grain-boundary diffusion of Ti in the fcc Ir Σ5 (001) twist boundary was studied in RPBE (remark: the same calculation in r2SCAN missed its lab check), where its relative energy of substitutional Ti, referenced to the most stable Ti state there equals 0.00 eV, its energy of the Ti_Ir–v_Ir pair above the most favourable Ti configuration there equals 1.16 eV and its energy difference between the Ti interstitial or interstitialcy and the most stable state of Ti there equals 2.31 eV.
Ti interface diffusion at the Rh(111) ∥ α-Al2O3(0001) CSL interface (Al-terminated) (matched at 3:1 surface cells, rotated by 30°, Al2O3 strained by -2.2% and -2.2%) was studied in DFT (PBEsol) (remark: the same calculation in r2SCAN missed its lab check; an idealized interface; the cell's two interfaces act on each other across the thin layer), where its relative energy of substitutional Ti, referenced to the most stable Ti state there equals 0.00 eV.